First-principles data

Bi₂O₂Se in I4/mmm, +3% shear deformation between [001] and [110] by HSE (remark: without LO-TO splitting) -> highest phonon wavenumber at q = 0 (without LO–TO splitting) 440 cm^-1
NiCuGe₄ in R-3m by SevenNet-l3i5 (machine-learned potential) (remark: without LO-TO splitting) -> highest phonon wavenumber at q = 0 (without LO–TO splitting) 208 cm^-1
TiRu2Sn in Fm-3m, on the lattice of ZrRu2Sn by GGA-PBEsol (remark: without LO-TO splitting) -> highest phonon wavenumber at q = 0 (without LO–TO splitting) 193 cm^-1
HfTiW in Imma by GGA-PBEsol (remark: without LO-TO splitting) -> highest phonon wavenumber at q = 0 (without LO–TO splitting) 330 cm^-1
InHCl in I4/mmm by HISS (remark: without LO-TO splitting) -> highest phonon wavenumber at q = 0 (without LO–TO splitting) 4465 cm^-1
PdNb₂ in P4/nmm by r²SCAN (remark: without LO-TO splitting) -> highest phonon wavenumber at q = 0 (without LO–TO splitting) 241 cm^-1
SnInAu in F-43m by PET-OMAD-S (machine-learned potential) (remark: without LO-TO splitting) -> highest phonon wavenumber at q = 0 (without LO–TO splitting) 116 cm^-1
ZnAg₂Pd₂ in I4/mmm by PET-OMat-S (machine-learned potential) (remark: without LO-TO splitting) -> highest phonon wavenumber at q = 0 (without LO–TO splitting) 202 cm^-1
BeC₂ in P4₂/mnm by vdW-DF3-opt1 (remark: without LO-TO splitting) -> highest phonon wavenumber at q = 0 (without LO–TO splitting) 1947 cm^-1
NbV2Ga3 in C2/m by r²SCAN (remark: without LO-TO splitting) -> highest phonon wavenumber at q = 0 (without LO–TO splitting) 279 cm^-1
Sn₃CdTeSSe₂ in Amm2, at the lattice parameters of CdZn₃TeSSe₂ by GGA-PBEsol (remark: without LO-TO splitting) -> highest phonon wavenumber at q = 0 (without LO–TO splitting) 293 cm^-1
HfCu₂P₂ in P-3m1, pressurized to 2 GPa by HSE (remark: without LO-TO splitting) -> highest phonon wavenumber at q = 0 (without LO–TO splitting) 359 cm^-1
AlNaSe₂ in R3m by PET-OMat-S (machine-learned potential) (remark: without LO-TO splitting) -> highest phonon wavenumber at q = 0 (without LO–TO splitting) 368 cm^-1
AlVO4 in F-43m by PET-OMAD-S (machine-learned potential) (remark: without LO-TO splitting) -> highest phonon wavenumber at q = 0 (without LO–TO splitting) 1027 cm^-1
Au₂Pd₃Zr in Cmmm, -1% (001) biaxial strain by GGA-PBEsol (remark: without LO-TO splitting) -> highest phonon wavenumber at q = 0 (without LO–TO splitting) 206 cm^-1
PbTa₃ in P4/mmm by PET-OMAD-S (machine-learned potential) (remark: without LO-TO splitting) -> highest phonon wavenumber at q = 0 (without LO–TO splitting) 179 cm^-1